Calculated properties

| crystal | space group | theory | ε1 at 633 nm | imaginary part of the dielectric function at 633 nm |
|---|---|---|---|---|
| CePd6Bi intermetallic | #123 | DFT (r2SCAN) | 6.7 | 20 |
| lanthanum iridium silicide (La2Ir3Si5) | #72 | DFT (r2SCAN) | 4.5 | 13 |